Simulation summary

the aqueous cleavage of the Si-N bond of Si(NHSiH3)F2-NHSiH3 (a cluster model of silicon nitride) by HO2⁻ (keeping its O-O bond), 3 further explicit waters, etchant at 1 mol/L, associative path by LC-ωPBE-D3(BJ)/SMD//B3LYP-D4 (remark: this method missed its lab check; ωB97M-V's Si-N barriers are far below those from measured etch rates) → activation free energy at 25 °C (largest rise from the reactants or any earlier minimum) 51.0 kJ mol⁻¹, decadic logarithm of the Eyring–Polanyi rate per bond in s⁻¹ at 25 °C with etchant at 1 mol dm⁻³ 3.9
splitting of the Ti–N bond of Ti(OH)₃-NHTi(OH)₃ (a molecular model of the oxidised surface of titanium nitride) on reaction with NH₃ in water, 3 additional explicit H₂O, etchant at 1 mol L⁻¹, path starting with binding of the new group at the metal center by LC-ωPBE-D3(BJ)/SMD//B3LYP-D4 (remark: this method missed its lab check; the metal has fewer neighbors than in many solids, so may react far more easily than its film; the metal may hold too few waters; ωB97M-V's barriers on metals are below measured ones; forms with a further bridge, which can be much lower, were left out) → activation free energy at 25 °C (largest rise from the reactants or any earlier minimum) 35.2 kJ mol⁻¹, decadic logarithm of the Eyring–Polanyi rate per bond in s⁻¹ at 25 °C with etchant at 1 mol dm⁻³ 6.6
the aqueous cleavage of the Sn-O bond of Sn(OH)3-OGa(OH)2(H2O) (a cluster model of an oxide of In, Ga, Zn or Sn, such as IGZO or ITO) by H3PO4, 3 further explicit waters, etchant at 1 mol/L, a path on which the metal first binds the new group by LC-ωPBE-D3(BJ)/SMD//B3LYP-D4 (remark: this method missed its lab check; a lower path may exist; the metal has fewer neighbors than in many solids, so may react far more easily than its film; the metal may hold too few waters; ωB97M-V's barriers on metals are below measured ones; forms with a further bridge, which can be much lower, were left out) → activation free energy at 25 °C (largest rise from the reactants or any earlier minimum) 67.0 kJ mol⁻¹, decadic logarithm of the Eyring–Polanyi rate per bond in s⁻¹ at 25 °C with etchant at 1 mol dm⁻³ 1.1
Si-Si bond cleavage in Si(NH₂)₃-SiH₃ by HF₂⁻ in aqueous solution (Si-rich SiN_x cluster model), 3 additional explicit H₂O, etchant at 1 mol L⁻¹, associative reaction path by LC-ωPBE-D3(BJ)/SMD//B3LYP-D4 (remark: this method missed its lab check; probably overstates the barrier, as another protonated group would leave first; a lower path may exist) → activation free energy at 25 °C (largest rise from the reactants or any earlier minimum) 71.8 kJ mol⁻¹, decadic logarithm of the Eyring–Polanyi rate per bond in s⁻¹ at 25 °C with etchant at 1 mol dm⁻³ 0.2
HF₂⁻ attack on a Zr(OH)₃-OZr(OH)₃ cluster representing ZrO₂ with Zr–O bond rupture in aqueous medium, 6 additional explicit waters, etchant concentration 1 mol L⁻¹, via initial coordination of the entering ligand to the metal, not the lowest route located by ωB97M-V/SMD//B3LYP-D4 (remark: this method missed its lab check; the metal has fewer neighbors than in many solids, so may react far more easily than its film; the metal may hold too few waters; ωB97M-V's barriers on metals are below measured ones; forms with a further bridge, which can be much lower, were left out) → activation free energy at 25 °C (largest rise from the reactants or any earlier minimum) 60.3 kJ mol⁻¹
cluster-model (Si10, H-capped, (111)-like) corner SiH-Si bond under oxidation by H₂O₂ with NH₃ in aqueous solution, 3 explicit H2O added, c(etchant) = 1 mol/L, etchant parts already associated, alternative path other than the lowest, multistep oxidation by r²SCAN-D4/SMD//B3LYP-D4 (remark: this method missed its lab check) → activation free energy at 25 °C (largest rise from the reactants or any earlier minimum) 56.3 kJ mol⁻¹
H₂O₂-mediated Y–O bond scission in the Y₂O₃ model cluster Y(OH)₂(H₂O)-OY(OH)₂(H₂O) in water without cleavage of the etchant's O–O bond, 3 additional explicit H₂O, etchant at 1 mol L⁻¹, path starting with binding of the new group at the metal center by PBE0-D3(BJ)/SMD//B3LYP-D4 (remark: this method missed its lab check; the metal has fewer neighbors than in many solids, so may react far more easily than its film; the metal may hold too few waters; ωB97M-V's barriers on metals are below measured ones; forms with a further bridge, which can be much lower, were left out) → Δ‡G at 25 °C (greatest increase from the reactants or any preceding local minimum, counting those off the path) 39.6 kJ mol⁻¹, decadic logarithm of the Eyring–Polanyi rate per bond in s⁻¹ at 25 °C with etchant at 1 mol dm⁻³ 5.9
Si–N bond cleavage by HF together with H₃O⁺ in the silicon nitride cluster model Si(NHSiH₃)(OH)₂-NHSiH₃ in aqueous solution, reactants plus 3 explicit H2O, preformed etchant complex conc. 1 M, associative mechanism, alt. to lowest path found by ωB97M-V/SMD//B3LYP-D4 (remark: this method missed its lab check; rough, as a constrained structure stands in for a saddle; ωB97M-V's Si-N barriers are far below those from measured etch rates) → activation free energy at 25 °C (largest rise from the reactants or any earlier minimum) 32.5 kJ mol⁻¹
aqueous cleavage of the Ge-O bond of Ge(GeH3)2(OH)-OGeH3 (a cluster model of germanium's native oxide) by HF with H3O⁺, explicit solvation by 3 extra waters, 1 molar etchant in preassociated form, direct channel, not via an adduct by ωB97M-V/C-PCM//B3LYP-D4 (remark: this method missed its lab check; a lower path may exist) → Δ‡G at 25 °C (greatest increase from the reactants or any preceding local minimum, counting those off the path) 21.8 kJ mol⁻¹, log10 of the Eyring rate constant per bond (s⁻¹) at 25 °C and 1 M preassociated etchant 9.0
the aqueous cleavage of the Si-N bond of Si(OH)3-NHSi(OH)3 (a cluster model of silicon nitride) by F⁻ with NH4⁺, 3 further explicit waters, etchant at 1 mol/L, its parts already together, associative path by ωB97M-V/SMD//B3LYP-D4 (remark: this method missed its lab check; ωB97M-V's Si-N barriers are far below those from measured etch rates) → activation free energy at 25 °C (largest rise from the reactants or any earlier minimum) 35.8 kJ mol⁻¹, log10 of the Eyring rate constant per bond (s⁻¹) at 25 °C and 1 M preassociated etchant 6.5
aqueous reaction SiF₃-NHSiH₃ + OH⁻ (Si–N scission, SiN_x cluster model), 4 additional explicit H₂O, etchant at 1 mol L⁻¹, associative reaction path by DLPNO-CCSD(T)/CBS//B3LYP-D4 plus ωB97M-V/SMD solvation (remark: this method missed its lab check; ωB97M-V's Si-N barriers are far below those from measured etch rates) → activation free energy at 25 °C (largest rise from the reactants or any earlier minimum) 59.3 kJ mol⁻¹, decadic logarithm of the Eyring–Polanyi rate per bond in s⁻¹ at 25 °C with etchant at 1 mol dm⁻³ 2.4
the aqueous cleavage of the Si-Si bond of Si(SiH3)2F-SiH3 (a cluster model of silicon) by water (helped by NH3), 3 further explicit waters, etchant at 1 mol/L, associative path by PBE0-D3(BJ)/SMD//B3LYP-D4 (remark: this method missed its lab check) → activation free energy at 25 °C (largest rise from the reactants or any earlier minimum) 48.6 kJ mol⁻¹, decadic logarithm of the Eyring–Polanyi rate per bond in s⁻¹ at 25 °C with etchant at 1 mol dm⁻³ 4.3
splitting of the Zr–N bond of Zr(OH)₃-NHZr(OH)₃ (a molecular model of the oxidised surface of zirconium nitride) on reaction with HCl in water, extra explicit H2O: 3, etchant: 1 mol/L, preassociated, pathway: metal binds incoming ligand first by ωB97M-V/C-PCM//B3LYP-D4 (remark: this method missed its lab check; the metal has fewer neighbors than in many solids, so may react far more easily than its film; the metal may hold too few waters; ωB97M-V's barriers on metals are below measured ones; forms with a further bridge, which can be much lower, were left out) → activation free energy at 25 °C (largest rise from the reactants or any earlier minimum) 56.0 kJ mol⁻¹, log10 of the Eyring rate constant per bond (s⁻¹) at 25 °C and 1 M preassociated etchant 3.0
aqueous hydrolysis of the silicon model compound Si(SiH₃)(OH)₂-SiH₃ at the Si-Si bond, direct mechanism in pure water, no adduct, 2 extra explicit H2O, alternative to the lowest-energy path found by r²SCAN-D4/SMD//B3LYP-D4 (remark: this method missed its lab check) → activation free energy at 25 °C (largest rise from the reactants or any earlier minimum) 90.2 kJ mol⁻¹
the aqueous cleavage of the Si-N bond of Si(NH2)2(OH)-NH2 (a cluster model of silicon nitride) by HF with H3PO4, 3 further explicit waters, etchant at 1 mol/L, its parts already together, associative path by PBE0-D3(BJ)/SMD//B3LYP-D4 (remark: this method missed its lab check; ωB97M-V's Si-N barriers are far below those from measured etch rates) → Δ‡G at 25 °C (greatest increase from the reactants or any preceding local minimum, counting those off the path) 43.0 kJ mol⁻¹, log10 of the Eyring rate constant per bond (s⁻¹) at 25 °C and 1 M preassociated etchant 5.3
aqueous-phase hydrolysis of the Ti-O linkage by water in the Ti(OH)₃-OTi(OH)₃ cluster representing TiO₂, microsolvated by 4 additional waters, hydrolysis in pure water by ωB97M-V/C-PCM//B3LYP-D4 (remark: this method missed its lab check; the metal has fewer neighbors than in many solids, so may react far more easily than its film; the metal may hold too few waters; ωB97M-V's barriers on metals are below measured ones; forms with a further bridge, which can be much lower, were left out) → activation free energy at 25 °C (largest rise from the reactants or any earlier minimum) 50.8 kJ mol⁻¹, per-bond log10 TST rate (rate in s⁻¹) in water alone at T = 25 °C 3.9